Calculated properties

r²SCAN+SOC run on NbRhZr2(110) surface (space group P4/mmm), film 9.3 angstroms in thickness finished: work function = 3.97 eV
PBEsol run on Hf3P(010) surface (space group Cmcm), film 5.1 angstroms in thickness finished: work function = 4.12 eV
r²SCAN+D3(BJ) run on Rh4Pd (space group Immm), (001) surface, 6.7 Å film finished: work function = 4.61 eV
HSE06 run on CoTa(10-10) surface (space group P63/mmc), film 4.3 angstroms in thickness finished: work function = 4.34 eV
r2SCAN run on Au2ScY2(100) surface (space group P4/mbm), film 11.9 angstroms in thickness finished: work function = 3.30 eV
r2SCAN run on MgPdSi2Sr(100) surface (space group I-4m2), film 6.3 angstroms in thickness finished: work function = 3.66 eV
r²SCAN+SOC run on AuCu3In(100) surface (space group Imma), film 8.2 angstroms in thickness finished: work function = 4.54 eV
LDA run on AuMgSr2, (110) slab, around 8 Å in thickness, indices relative to the ordered structure's axes, outermost Au exchanged for Cu finished: work function = 2.81 eV